C22H24S2 (space group P-1) | SOGGA | calculated E_gap 2.76 eV
BeCd5Se6 (space group P3m1) | LDA | calculated E_gap 0.46 eV